| Formula | Case | Functional | E_kin,⊥(SiI) at t = 63.31 fs [eV] | E_kin,⊥(SiI) at t = 73 fs [eV] |
|---|---|---|---|---|
| Si(111) with one Si-H bond per outermost atom, of which 0.9 per nm² are converted to Si-I | recoil ejection of SiI from the surface, kick along the outward normal to the group SiI as a whole, which has 3 Si-Si bonds to the surface and whose Si lies 2.49 Å below the highest atom, 1.15 nm² cell at 0 K, one trajectory after a recoil of 30.81 eV | r²SCAN molecular dynamics | 21.15 | 20.53 |